{"formula": "Al3PAs2", "sg": "P63mc", "xc": "PBEsol", "calculated widest band gap in the vicinity of the Fermi level [eV]": 1.546, "calculated gap between the highest occupied and lowest unoccupied levels [eV]": 1.546}
{"formula": "Nb6WRh", "sg": "I4/mmm", "case": "(100) surface, 4.6 Å film", "xc": "PBEsol", "calculated bandgap energy [eV]": 0.00}
{"formula": "Ga4As3Sb", "sg": "Pmm2", "case": "selenium-for-arsenic substitution (Se_As) (site 1 of 2), 1 in 12", "xc": "LDA", "remark": "doubtful: it includes the strain energy of another functional's geometry", "substitution energy [eV]": 0.29}
{"formula": "Sn2Ge2SeTe3", "sg": "Cm", "xc": "LDA", "V/N [Å³/atom]": 26.9}
{"formula": "IrSn", "sg": "Cmcm", "xc": "BEEF-vdW", "calculated bandgap energy [eV]": 0.00}
{"formula": "IrSn2", "case": "(311)-oriented slab, about 8 Å thick, with Ga for the outermost Sn", "xc": "HSE06", "calculated bandgap energy [eV]": 0.00}
{"formula": "RhAuIn4", "sg": "P4/mmm", "case": "(101) surface, 3.7 Å film", "xc": "BLYP", "remark": "doubtful: it includes the strain energy of another functional's geometry", "surface energy γ [J/m²]": 0.38}
{"formula": "La4Pt3Ni", "sg": "Pmm2", "case": "neutral La vacancy (next to 1 Ni and 6 Pt), 32-atom cell, from the pure elements", "xc": "PBEsol", "remark": "doubtful", "formation enthalpy [eV]": 3.14}
{"formula": "TiPd4Al3", "sg": "R-3m", "case": "(11-20) face, 10.9 Å film", "xc": "r²SCAN+SOC", "electronic density of states near the Fermi level (within about 0.2 eV) [states/eV per atom]": 0.566}
{"formula": "PbFAt", "sg": "P4/nmm", "case": "free-standing 2D crystal, 2 layers", "xc": "rSCAN", "IP [eV]": 6.22}
{"formula": "La8Ag2Al", "sg": "C2/m", "case": "(110) face, 9.8 Å film", "xc": "r²SCAN+SOC", "remark": "doubtful: it includes the strain energy of another functional's geometry", "surface energy γ [J/m²]": 0.89}
{"formula": "La2GeI2", "sg": "R-3m", "case": "arsenic-for-germanium substitution (As_Ge), 1 in 7", "xc": "r²SCAN-L", "remark": "doubtful: it includes the strain energy of another functional's geometry", "substitution energy [eV]": -3.08}